DFT results

[HSE06] beta-Si3N4 [P63/m], C on Si's site next to a vacancy of N, charge 0, spin 1/2, on the N site with 3 Si at a mean 1.73 Å, about Cs symmetry, nucleus: N with 1 C at 1.46 Å and 2 Si at 1.76 to 1.78 Å, 1.46 Å from the atom with the most spin, mean of 2 alike (remark: the sign means little, as η is near 1): ¹⁴N NQCC = -3.56 MHz, asymmetry parameter η = 0.93
[r2SCAN on HSE06 geometries] 2H-aluminium nitride, B_Al, charge +1, spin 1/2, about Cs symmetry, nucleus: N with 4 Al at 1.88 to 1.91 Å, 2.91 Å from the atom with the most spin, mean of 2 alike: ¹⁴N NQCC = 0.13 MHz, net spin within the atom's Voronoi cell = 0.044 electrons